Ba2Sr2SnS5 (Cm, monoclinic) by vdW-DF2 (remark: doubtful: the cell and its end members may not have kept one structure) → E_mix (ref. Sr4SnS5 and Ba4SnS5, both I4/m) 11.38 meV/atom